Task: estimate the HISS result for an O vacancy with added NH near the a-Al$_{2}$O$_{3}$/a-SiO$_{2}$ interface (depth in a-Al$_{2}$O$_{3}$ = 0.6 Å, relative to interface 1) (remark: one site in one model; shallow levels aren't counted).
Answer: stable charge state at the a-Al$_{2}$O$_{3}$ VBM 2 e and stable charge q with the Fermi energy at the amorphous Al$_{2}$O$_{3}$ conduction-band edge 0.00 e